Calculated properties

formula & symmetry & functional & remark & result \\
\hline
monoclinic Cu8GaZn2 & No. 12 & r2SCAN meta-GGA & metallic, and in good metals electrons carry most of the heat & bulk/shear modulus ratio 3.28; longitudinal wave speed cL 4.82 km s⁻¹; transverse elastic wave velocity vt 2.25 km s⁻¹; average acoustic velocity 2.53 km s⁻¹; Debye temperature 328 K; amorphous limit of the lattice thermal conductivity 0.99 W m⁻¹ K⁻¹ \\
orthorhombic Se2Te & No. 65 & r²SCAN+rVV10 & - & lightness (L*) 79; a* -5; CIE b* 6; metric chroma C*ab 8 \\
monoclinic Li2N6Nb3U & No. 12 & r2SCAN meta-GGA & - & E_form -1.34 eV per atom \\
monoclinic In2LaPuTe4 & No. 10 & r²SCAN+rVV10 & - & cell volume per atom 35.5 Å^3/atom \\